Calculated properties

a mean-field microkinetic model on optB88-vdW//rev-vdW-DF2 (worse than guessing on published processes) gives the thermal ALD recipe for Ir on Ir(211) (Ir(acac)3 dose, purge, H2O dose, purge) (doses: 10 Pa for 2 s then 100 Pa for 10 s, with 5 s purges, acac: acetylacetonate) (remark: this model missed its lab check; every site acts as a step edge in the model; the model has no sink for the precursor's carbon, so any that stays limits growth; self-limited growth, with solid C favoured) a net Ir growth per cycle at 200 °C of 0.26 atoms/nm².